Calculated properties

Calculations on KCoTe2 [R3m] with HSE06 hybrid DFT yield a formation energy per atom of -0.51 eV/atom.
With DFT-LDA, we obtain for NaTlO [R-3m] a formation energy per atom of -1.06 eV/atom.
With DFT (PBEsol), we obtain for Cd4Be2STe5 [P3m1] a formation energy per atom of -0.28 eV/atom.
With PET-OMAD-S (machine-learned potential), we obtain for Mg4RhPd [P4/mmm] a formation energy per atom of -0.43 eV/atom.
Calculations on Na2SrSnI6 [R3] with DFT (PBEsol) yield a formation energy per atom of -1.33 eV/atom.
With DFT (PBEsol), we obtain for Zn2SiO4 [I-42d] a formation energy per atom of -2.07 eV/atom. Experiment gives Zn2SiO4 (R-3) a formation enthalpy of -1636.7 kJ/mol, or -2.4233 eV/atom (298 K).
With r2SCAN meta-GGA, we obtain for Cu2InAlSSe3 [P1] a formation energy per atom of -0.69 eV/atom.
With HSE06 hybrid DFT, we obtain for In2GeS [I-42d] a formation energy per atom of -0.29 eV/atom.
With optB88-vdW, we obtain for CsMgZn3As3 [Pmm2] a formation energy per atom of -0.45 eV/atom.
With DFT-LDA, we obtain for Cs2AuP [Cmcm] a formation energy per atom of -0.53 eV/atom.
With HSE06 hybrid DFT, we obtain for LaSc2NC2 [P-3m1] a formation energy per atom of -0.37 eV/atom.
With DFT (PBEsol), we obtain for Pb2SiGe3 [Cm] a formation energy per atom of 0.23 eV/atom.
With r²SCAN+rVV10, we obtain for YPb2SbO6 [C2/m] a formation energy per atom of -2.13 eV/atom.
Calculations on V4Se5S3 [Cm] with vdW-DF2 yield a formation energy per atom of -0.78 eV/atom.
With DFT (PBEsol), we obtain for RbCsMgBr2Cl2 [I4mm] a formation energy per atom of -1.93 eV/atom.
Calculations on CsVOBr4 [C2] with r²SCAN+D3(BJ)-ATM (remark: doubtful: it includes the strain energy of another functional's geometry) yield a formation energy per atom of -1.69 eV/atom.
Calculations on W3Ta [Ama2] with TPSS (remark: doubtful: it includes the strain energy of another functional's geometry) yield a formation energy per atom of 0.06 eV/atom.
Calculations on Cu2TlAlS4 [I-42m] with r2SCAN meta-GGA yield a formation energy per atom of -0.66 eV/atom.
Calculations on Zn5S3SeTe [R3m] with DFT-LDA (remark: doubtful: it includes the strain energy of another functional's geometry) yield a formation energy per atom of -0.68 eV/atom.
Calculations on TiSi3C4 [P3m1] with DFT-LDA (remark: doubtful: it includes the strain energy of another functional's geometry) yield a formation energy per atom of -0.15 eV/atom.
Calculations on RuSi [Pnma] with r²SCAN-L yield a formation energy per atom of -0.48 eV/atom. When RuSi (phase not stated) is measured, the formation enthalpy is -67 kJ/mol (298 K).
Calculations on Cd4ZnSeTe4 [R3m] with WC yield a formation energy per atom of -0.29 eV/atom.
Calculations on MgAu2ZnAl [P3m1] with DFT (PBEsol) yield a formation energy per atom of -0.41 eV/atom.
Calculations on Ga5PAs3Sb [Imm2] with LAK (remark: doubtful: it includes the strain energy of another functional's geometry) yield a formation energy per atom of -0.42 eV/atom.